Computed values

Pm-3m CsBr(100) on Fm-3m MgSe(100) by r²SCAN+rVV10 with HSE06 band edges -> barrier height for holes going from CsBr to MgSe -2.38 eV, barrier height for electrons going from MgSe to CsBr 0.653 eV
PtSi(101) [Pnma] contact to HfGeTe4(010) [Cmc21] by r²SCAN+rVV10 with HSE06 band edges (remark: this method failed a lab check: a barrier's change between two metals on one substrate) -> n-type Schottky barrier height 0.652 eV, p-type Schottky barrier height -0.000622 eV
InxGa1−xSb (x = 0.25)/AlSb interface, (001) orientation, at the in-plane lattice constant of GaSb by HSE06 + SOC -> barrier height for electrons going from In0.25Ga0.75Sb to AlSb 0.540 eV, barrier height for holes going from In0.25Ga0.75Sb to AlSb 0.516 eV, calculated E_g(In0.25Ga0.75Sb) 0.400 eV, calculated E_g(AlSb) 1.46 eV
CuBSe2(101) [I-42d] on a ZrS3(001) [P21/m] substrate by r²SCAN+rVV10 -> work of separation per unit area 0.448 J/m^2, shortest film–substrate distance 2.24 Å, interface dipole (ID) 0.0732 eV